First-principles data

| Compound | Case | Method | Remark | Result |
|---|---|---|---|---|
| single S atom on free-standing nanoporous graphene (one hexagon of six C atoms removed, 6 pore-edge atoms substituted by O) | - | r²SCAN+rVV10 | r2SCAN+rVV10 missed the one such barrier measured | saddle-point energy for passage through the sheet relative to the isolated atom -0.01 eV |
| one Ag atom on free-standing monolayer 1H-MoS2 with two neighbouring empty S columns | - | rev-vdW-DF2 on r²SCAN+rVV10 geometries | the same calculation in r2SCAN+rVV10 missed its lab check | saddle-point energy for permeation relative to the free atom 0.53 eV; transition-state energy for passing through the sheet, relative to an adatom on the pristine sheet 1.24 eV |
| lone aluminum (Al) atom on free-standing monolayer h-BN with an isolated B vacancy, lattice stretched 2% in both in-plane directions | - | rev-vdW-DF2 on r²SCAN+rVV10 geometries | the same calculation in r2SCAN+rVV10 missed its lab check; the saddle is unconfirmed | saddle-point energy for permeation relative to the free atom -11.04 eV; transition-state energy for passing through the sheet, relative to an adatom on the pristine sheet -10.70 eV |
| lone nickel (Ni) atom on free-standing monolayer h-BN with an isolated B vacancy, lattice stretched 6% in both in-plane directions | - | r²SCAN+rVV10 | this method missed its lab check; the top is a crossing of two electronic states | saddle-point energy for permeation relative to the free atom -8.05 eV; energy of the penetration transition state referenced to bulk Ni -3.20 eV; transition-state energy for passing through the sheet, relative to an adatom on the pristine sheet -6.92 eV |
| atomic boron (one atom) on a freestanding monolayer h-BN nanosheet with a single N-site vacancy | the relaxed defect's two sides differ, and one is called the upper | HSE06-D3(BJ) on r²SCAN+rVV10 geometries | r2SCAN+rVV10 missed the one such barrier measured; changing places with one of the sheet's atoms may be far easier; partly strain, at r2SCAN+rVV10's lattice constant | saddle-point energy for passage through the sheet relative to the isolated atom -7.12 eV; energy relative to an adatom on the pristine sheet (at the transition state for passing through) -6.53 eV |
| one vanadium atom on an unsupported, defect-free monolayer of 1H-WS2 | - | rev-vdW-DF2 on r²SCAN+rVV10 geometries | the same calculation in r2SCAN+rVV10 missed its lab check | saddle-point energy for permeation relative to the free atom 0.58 eV |
| one Sc atom on free-standing graphene with a single C vacancy whose 3 rim atoms are replaced by N | - | HSE06+rVV10 on r²SCAN+rVV10 geometries | the same calculation in r2SCAN+rVV10 missed its lab check; the saddle is unconfirmed; an electronic state is unsure | saddle-point energy for permeation relative to the free atom -3.25 eV; transition-state energy for passing through the sheet, relative to an adatom on the pristine sheet -2.05 eV |
| one Al atom on a free-standing pristine HfS2 monolayer with the octahedral 1T structure | - | r²SCAN+rVV10 | this method missed its lab check; may not be converged | saddle-point energy for permeation relative to the free atom 1.11 eV; energy of the penetration transition state referenced to bulk Al 4.84 eV |